Σ3 (111)[1$\bar{1}$0] symmetric tilt grain boundary in CsCl-type NiAl with interstitial H, site of lowest segregation energy, one solute atom per 0.57 nm²
functional: r2SCAN
shortest H-Ni distance from the solute: 1.59 Å
shortest H-Al distance from the solute: 2.12 Å
Bader charge of the H solute: -0.55 e
Voronoi volume of the H solute: 8.1 Å³

NiAl(110)/3C-SiC(111) CSL heterointerface (Si-terminated SiC) with interstitial H, optimal segregation site, A = 1.16 nm² per solute, coincidence lattice of 10:14 surface meshes, azimuthal rotation 10.9°, SiC strained by 1.4% and -0.6%
functional: r2SCAN
remark: an idealized interface, with no sites tried inside the SiC
shortest H-Ni distance from the solute: 1.50 Å
shortest H-Si distance from the solute: 1.99 Å
shortest H-Al distance from the solute: 2.06 Å
Bader charge of the H solute: -0.45 e
Voronoi volume of the H solute: 8.9 Å³